Calculated properties

formula & symmetry & system & theory & mean atomic volume [Å^3/atom] \\
\hline
ordered Ni$_2$Si$_{0.25}$Ge$_{0.75}$ & P$\bar{6}$m2, no. 187 & at 4 GPa & PET-OMat-S (machine-learned potential) & 11 \\
Al2B2N3P & Pmm2 & - & rev-vdW-DF2 & 12 \\